[DFT (r2SCAN)] hexagonal strontium digallide (#191): incompressibility = 48 GPa
[Boltzmann equation in r2SCAN, with Ga's mass set to 27] rhombohedral GaAl(BO3)2 (#148), temperature: 300, grain: 20, mass of: Ga, mass: 27.0: κ_l,avg (T = 300 K, grain size 20 nm, BTE/r2SCAN, mass of one species altered) = 13.29 W/m-K
[r2SCAN+rVV10] sulvanite-type copper vanadium telluride (#215), temperature: 300: lattice thermal conductivity along the c axis at 300 K (BTE, r2SCAN) = 6.90 W/m-K
[r2SCAN+rVV10] Ge(SeO3)2 (P-3), (0001) surface: surface formation energy = 0.15 J/m²
[r2SCAN+rVV10] trigonal GaGe2AsH2Cl2 (#156): crystallographic density D_x = 3.48 g/cm^3, energy relative to the most stable decomposition products = 67 meV/atom, cohesive energy (E_coh) = 3.11 eV/atom
[DFT (r2SCAN)] orthorhombic Li2BeSi5 (lithium beryllium silicide) (#19): incompressibility = 73 GPa
[r2SCAN+rVV10] trigonal NaYZn2Te4 (sodium yttrium zinc telluride) (#164), (01-12) surface: surface formation energy = 0.44 J/m²
[r2SCAN, without spin-orbit coupling, averaged at 300 K, over all directions] monoclinic Se2S (#14): average effective mass of holes = 1.41 m_e
[r2SCAN, for one domain at 0 K] orthorhombic CaGeN2 (#33): abs(d_33) = 13.9 pC/N
[TASK] AgGaSi2P4 (I-42m): TASK-calculated energy separation between the lowest direct gap and the fundamental gap = 0.41 eV
[r2SCANh] trigonal KTaWO6 (potassium tantalum tungsten oxide) (#143): static dielectric constant ε_0 = 11.8
[DFT (r2SCAN)] BaSr3In6Ga2Ge15 (R3): magnetic moment per atom = 0.00 μ_B/atom